| Crystal | Case | Theory | Calculated band gap E<sub>g</sub> [eV] | experimental value |
|---|---|---|---|---|
| tetragonal yttrium dicarbide | uniaxial strain ∥ [110]: -1% | DFT-r2SCAN | 0.0 | unstrained YC2 (CaC2 type (C11a), body-centred tetragonal, I4/mmm): band gap = 0 eV (a metal, no gap) |